Computed values

With DFT-r2SCAN, we obtain for Hf2V3Pt (R-3m) a room-temperature resistivity of 47.1 μΩ-cm.